Crystal, Space group, System, Functional, Remark, Quadrupole coupling eQVzz/h of ¹⁷O [MHz], Net spin on the atom (in its Voronoi cell) [electrons]
monoclinic HfO2, P21/c, "W on Hf's site next to a vacancy of O, charge -2, spin 1, on the O site with 3 Hf at a mean 2.08 Å, about C1 symmetry, nucleus: O with 3 Hf at 2.05 to 2.12 Å, 3.31 Å from the atom with the most spin", r2SCAN on HSE06 geometries, the ground state is unsure, -0.41, 0.032